DFT results

| compound | space group | case | theory | remark | result |
|---|---|---|---|---|---|
| (001) Ti3Al7 surface | C2/m | - | PET-MAD, on structures that it relaxed and DFT didn't | on (001), next to Al and Ti | barrier to splitting gaseous N2 by a learned potential, which relaxed the structures 0.68 eV; barrier to splitting adsorbed N2 by a learned potential, which relaxed the structures 1.33 eV; transition-state energy for splitting N2 by a learned potential, which relaxed the structures 0.68 eV; energy of N2's fragments side by side by a learned potential, which relaxed the structures -1.80 eV |
| Li3Ni2 | R-3m | (0001) surface | PET-MAD, on structures that it relaxed and DFT didn't | on (0001), with the saddle 0.35 eV below the gas | barrier to splitting gaseous N2 by a learned potential, which relaxed the structures 0.00 eV |
| (0001) Co8Ir15Zn9 surface | P3m1 | - | PET-MAD, on structures that it relaxed and DFT didn't | on the Ir3Zn side of (0001), next to Ir | barrier to splitting gaseous N2 by a learned potential, which relaxed the structures 2.20 eV; barrier to splitting adsorbed N2 by a learned potential, which relaxed the structures 2.46 eV; transition-state energy for splitting N2 by a learned potential, which relaxed the structures 2.20 eV |
| (001) CaRh2ZnP surface | P4/nmm | - | PET-MAD, on structures that it relaxed and DFT didn't | on the Ca side of (001), next to Ca and Rh | barrier to splitting gaseous N2 by a learned potential, which relaxed the structures 1.37 eV; barrier to splitting adsorbed N2 by a learned potential, which relaxed the structures 1.90 eV; transition-state energy for splitting N2 by a learned potential, which relaxed the structures 1.37 eV; energy of N2's fragments side by side by a learned potential, which relaxed the structures 0.28 eV |
| (001) LiBa2Sn surface | Pnma | - | PET-MAD, on structures that it relaxed and DFT didn't | on (001), next to Ba and Sn | barrier to splitting gaseous N2 by a learned potential, which relaxed the structures 1.16 eV; barrier to splitting adsorbed N2 by a learned potential, which relaxed the structures 2.49 eV; transition-state energy for splitting N2 by a learned potential, which relaxed the structures 1.16 eV |
| (110) Zr5Te4 surface | I4/m | - | PET-MAD, on structures that it relaxed and DFT didn't | on (110), nearest to Zr | barrier to splitting gaseous N2 by a learned potential, which relaxed the structures 3.56 eV; energy of N2's fragments side by side by a learned potential, which relaxed the structures -2.84 eV |
| (103) Mn2RuIr3 surface | P4/mmm | - | PET-MAD, on structures that it relaxed and DFT didn't | on (103), with the saddle 0.18 eV below the gas | barrier to splitting gaseous N2 by a learned potential, which relaxed the structures 0.00 eV |
| (110) MgFeIr2 surface | Fm-3m | - | PET-MAD, on structures that it relaxed and DFT didn't | on (110), next to Fe and Ir | barrier to splitting gaseous N2 by a learned potential, which relaxed the structures 0.86 eV; barrier to splitting adsorbed N2 by a learned potential, which relaxed the structures 1.55 eV; transition-state energy for splitting N2 by a learned potential, which relaxed the structures 0.86 eV |